First-principles data

chalcopyrite CuBTe₂, hydrogen interstitial (Hᵢ)
functional: the study of a defect (r²SCAN, against HSE06's band edges)
E_f(defect) at EF = (EV + EC)/2 for the most favorable chemical potentials: 0.92 eV

BAs (space group P6₃mc), hydrogen interstitial (Hᵢ)
functional: the study of a defect (r²SCAN+rVV10, against HSE06's band edges)
E_f(defect) at EF = (EV + EC)/2 for the most favorable chemical potentials: 3.05 eV

KDySe2 (space group R-3m), As on Se's site
functional: the study of a defect (r²SCAN, against HSE06's band edges, with one trapped carrier's self-interaction removed)
E_f(defect) at EF = (EV + EC)/2 for the most favorable chemical potentials: 0.90 eV

TaMg₂BO₆ (space group Pnma), fluorine interstitial (Fᵢ)
functional: the study of a defect (r²SCAN, against HSE06's band edges)
E_f(defect) at EF = (EV + EC)/2 for the most favorable chemical potentials: 3.34 eV
interstitial incorporation energy of fluorine from its elemental phase, with the Fermi level at the centre of the band gap: 0.03 eV

Li2SrGeS4 (space group I-42m), Ga on Ge's site
functional: the study of a defect (r²SCAN, against HSE06's band edges, with one trapped carrier's self-interaction removed)
E_f(defect) at EF = (EV + EC)/2 for the most favorable chemical potentials: 0.13 eV

Sn2TeI2 (space group P21/m), interstitial H
functional: the study of a defect (r²SCAN+rVV10, against HSE06's band edges)
E_f(defect) at EF = (EV + EC)/2 for the most favorable chemical potentials: 1.49 eV

Ga₂CuLiO₄ (space group P-3m1), substitutional zinc impurity at the gallium site (ZnGa)
functional: the study of a defect (r²SCAN, against HSE06's band edges)
E_f(defect) at EF = (EV + EC)/2 for the most favorable chemical potentials: 0.00 eV

chalcopyrite GaCuS₂ (space group I-42d), substitutional nickel impurity at the copper site (NiCu)
functional: the study of a defect (r²SCAN, against HSE06's band edges)
E_f(defect) at EF = (EV + EC)/2 for the most favorable chemical potentials: 0.30 eV

HfS2 (space group P-3m1), P on S's site
functional: the study of a defect (r²SCAN+rVV10, against HSE06's band edges)
E_f(defect) at EF = (EV + EC)/2 for the most favorable chemical potentials: 1.65 eV

Al₂Te₃ (space group Cc), substitutional antimony impurity at the tellurium site (SbTe)
functional: the study of a defect (r²SCAN+rVV10, against HSE06's band edges)
E_f(defect) at EF = (EV + EC)/2 for the most favorable chemical potentials: 0.84 eV

AlGaZnO₄ (space group Imma), fluorine interstitial (Fᵢ)
functional: the study of a defect (r²SCAN, against HSE06's band edges)
E_f(defect) at EF = (EV + EC)/2 for the most favorable chemical potentials: 3.72 eV
interstitial incorporation energy of fluorine from its elemental phase, with the Fermi level at the centre of the band gap: 0.85 eV

Al₂HgCu₂Te₅ (space group C222), hydrogen interstitial (Hᵢ)
functional: the study of a defect (r²SCAN+rVV10, against HSE06's band edges)
E_f(defect) at EF = (EV + EC)/2 for the most favorable chemical potentials: 1.49 eV

Be₈Zn₂PoTe₉ (space group Pm), hydrogen interstitial (Hᵢ)
functional: the study of a defect (r²SCAN+rVV10, against HSE06's band edges)
E_f(defect) at EF = (EV + EC)/2 for the most favorable chemical potentials: 1.28 eV

AlCu₂BTe₄ (space group I-4), hydrogen interstitial (Hᵢ)
functional: the study of a defect (r²SCAN, against HSE06's band edges)
E_f(defect) at EF = (EV + EC)/2 for the most favorable chemical potentials: 0.81 eV

Zr₄LaSr₃AsO₁₁ (space group P2₁), hydrogen interstitial (Hᵢ)
functional: the study of a defect (r²SCAN, against HSE06's band edges)
E_f(defect) at EF = (EV + EC)/2 for the most favorable chemical potentials: 1.09 eV

sodalite-type Al₆Sr₄O₁₂Te, substitutional nitrogen impurity at the oxygen site (NO)
functional: the study of a defect (r²SCAN, against HSE06's band edges)
E_f(defect) at EF = (EV + EC)/2 for the most favorable chemical potentials: 1.60 eV